According to rev-vdW-DF2, the reaction HCl* → Cl* + H* on Si-terminated CoSi2(111) precovered with 8.1 Cl per nm² (1.12 nm² of surface per periodic cell) (remark: the barrier may be too high, as the path starts above the reactants' lowest state; the surface itself rearranges) has a Cl–H distance in the transition state, breaking bond of 1.55 Å, an absolute value of the transition-state imaginary frequency, frozen slab of 845 1/cm, a total net Bader charge of the adsorbed species in the TS geometry of -0.25 e and a zero-point vibrational energy correction to the forward reaction barrier of -0.07 eV. According to rev-vdW-DF2, the surface reaction HCl(ads) → Cl(ads) + H(ads) on Ni/Si-terminated NiSi(111) has a Cl–H distance in the transition state, breaking bond of 1.40 Å, an absolute value of the transition-state imaginary frequency, frozen slab of 106 1/cm, a total net Bader charge of the adsorbed species in the TS geometry of -0.11 e and a zero-point vibrational energy correction to the forward reaction barrier of -0.04 eV. According to rev-vdW-DF2, the reaction HCl* → Cl* + H* on Ni-terminated δ-Ni2Si(100) (axes b < a < c) (remark: the saddle is mainly another motion than the bond's breaking) has a Cl–H distance in the transition state, breaking bond of 1.34 Å, an absolute value of the transition-state imaginary frequency, frozen slab of 273 1/cm, a total net Bader charge of the adsorbed species in the TS geometry of -0.02 e and a zero-point vibrational energy correction to the forward reaction barrier of -0.05 eV. At the rev-vdW-DF2 level, the reaction HCl* + O* → OH* + Cl* on Al-terminated RuAl(100) shows a Cl–H distance in the transition state, breaking bond of 1.30 Å, a forming H-O bond distance at the TS of 4.09 Å, an absolute value of the transition-state imaginary frequency, frozen slab of 174 1/cm, a total net Bader charge of the adsorbed species in the TS geometry of -1.64 e and a zero-point vibrational energy correction to the forward reaction barrier of 0.00 eV.